Calculated properties

Au1 La1 Mg2 Sn1 in I4mm, no. 107 by PBEsol+SOC -> median phonon energy weighted by contribution to the resistivity at 77 K 7.6 meV
Mg1 Rh1 Zr4 in P4/mmm, no. 123 by r2SCAN meta-GGA -> median phonon energy weighted by contribution to the resistivity at 77 K 10 meV
B6 Ni21 Zr2 in Fm3̄m, no. 225 by r2SCAN meta-GGA -> median phonon energy weighted by contribution to the resistivity at 77 K 19 meV
half-Heusler MgCuSn by PBEsol+SOC -> median phonon energy weighted by contribution to the resistivity at 77 K 14 meV
Ca2 Ni2 Rh1 in Immm, no. 71 by r2SCAN meta-GGA -> median phonon energy weighted by contribution to the resistivity at 77 K 14 meV
O1 Sc3 Zn1 in Pm3̄m, no. 221 by r2SCAN meta-GGA -> median phonon energy weighted by contribution to the resistivity at 77 K 22 meV
Zr2Sb in I4/mmm by PBEsol+SOC -> median phonon energy weighted by contribution to the resistivity at 77 K 12 meV
Hf5 Si3 in P6₃/mcm, no. 193 by r2SCAN meta-GGA -> median phonon energy weighted by contribution to the resistivity at 77 K 13 meV
Pt3 Sn4 in R3̄m, no. 166 by PBEsol+SOC -> median phonon energy weighted by contribution to the resistivity at 77 K 7.2 meV
pyrite-type PtBi₂ by PBEsol+SOC -> median phonon energy weighted by contribution to the resistivity at 77 K 7.7 meV
Al4 Ba1 in I4/mmm, no. 139 by r2SCAN meta-GGA -> median phonon energy weighted by contribution to the resistivity at 77 K 12 meV
Ti₂InN MAX phase by r2SCAN meta-GGA -> median phonon energy weighted by contribution to the resistivity at 77 K 18 meV
Nd1 Pd2 Si1 in Pnma, no. 62 by r2SCAN meta-GGA -> median phonon energy weighted by contribution to the resistivity at 77 K 9.2 meV
Ta1 W1 in Pm3̄m, no. 221 by PBEsol+SOC -> median phonon energy weighted by contribution to the resistivity at 77 K 18 meV
Si1 Ta2 in I4/mcm, no. 140 by PBEsol+SOC -> median phonon energy weighted by contribution to the resistivity at 77 K 14 meV
C1 Nb2 in P3̄m1, no. 164 by r2SCAN meta-GGA -> median phonon energy weighted by contribution to the resistivity at 77 K 20 meV
S1 Sc6 Te2 in C2/m, no. 12 by r2SCAN meta-GGA -> median phonon energy weighted by contribution to the resistivity at 77 K 14 meV
ordered ZrGe₀.₅Si₀.₅Te in P4̄m2, no. 115 by r2SCAN meta-GGA -> median phonon energy weighted by contribution to the resistivity at 77 K 16 meV
Ca1 Li1 Sn1 in P6̄m2, no. 187 by PBEsol+SOC -> median phonon energy weighted by contribution to the resistivity at 77 K 9.6 meV
thiospinel CuIr2S4 in Fd-3m by r2SCAN meta-GGA -> median phonon energy weighted by contribution to the resistivity at 77 K 11 meV
B1 Pd2 in Pnnm, no. 58 by r2SCAN meta-GGA -> median phonon energy weighted by contribution to the resistivity at 77 K 9.7 meV
Al12 Mo1 in Im3̄, no. 204 by r2SCAN meta-GGA -> median phonon energy weighted by contribution to the resistivity at 77 K 19 meV
Ge5 Y3 in Fdd2, no. 43 by r2SCAN meta-GGA -> median phonon energy weighted by contribution to the resistivity at 77 K 8.3 meV
Ga5 Mg2 in I4/mmm, no. 139 by r2SCAN meta-GGA -> median phonon energy weighted by contribution to the resistivity at 77 K 11 meV